DFT results

r2SCAN meta-GGA gives SnZrGe2O8 (space group No. 65) (superlattice period 1 + 1) an electron band mass of 0.33 m_0.